First-principles data

Compound	Space group	Theory	Remark	Enthalpy of mixing ΔH$_{mix}$ with respect to pure R-3m antimony and R-3m germanium [meV per atom]
Ge$_{7}$Sb	R3m, no. 160	PBEsol	doubtful: the cell and its end members may not have kept one structure	40.16